DFT results

slab model of the tetragonal Hf0.5Zr0.5O2 (001) surface (P42/nmc, free-standing, 6 cation layers), indices based on a 3.6 × 3.6 × 5.2 Å unit cell, layered Hf/Zr ordering, 3 adsorbed H2O per face, 26 Å² surface cell
functional: r²SCAN+rVV10
remark: not checked against measurements; the film left that phase as it relaxed, and what it became depends on the search
mean d(M–O_3c) at the surface: 2.13 Å
⟨q_Bader⟩ of surface O_3c: -1.33 e
mean surface M–(μ_1-OH) distance: 2.13 Å
average Bader charge per surface OH with 1 cation neighbor: -0.68 e
average metal–OH bond length of surface μ_2-OH: 2.15 Å
mean QTAIM charge of surface OH with 2 nearest-neighbour cations: -0.67 e

freestanding HfO2 membrane with (110) faces and 8 cation layers, derived from the monoclinic P21/c polymorph, H2O uptake: 3 per 38 Å² per face
functional: r²SCAN+rVV10
remark: not checked against measurements
mean d(M–O_3c) at the surface: 2.08 Å
⟨q_Bader⟩ of surface O_3c: -1.30 e
mean surface M–(μ_1-OH) distance: 2.10 Å
average Bader charge per surface OH with 1 cation neighbor: -0.69 e
average metal–OH bond length of surface μ_2-OH: 2.14 Å
mean QTAIM charge of surface OH with 2 nearest-neighbour cations: -0.68 e

a free-standing (211) film of 5 cation layers cut from antipolar orthorhombic (Pbca) ZrO2, indexed on a 10.1 × 5.3 × 5.1 Å cell, with 8 H2O taken up on each face per 91 Å² cell
functional: r²SCAN+rVV10
remark: not checked against measurements
mean d(M–O_3c) at the surface: 2.13 Å
⟨q_Bader⟩ of surface O_3c: -1.31 e
mean d(M–O_4c) at the surface: 2.18 Å
⟨q_Bader⟩ of surface O_4c: -1.34 e
mean surface M–(μ_1-OH) distance: 2.17 Å
average Bader charge per surface OH with 1 cation neighbor: -0.70 e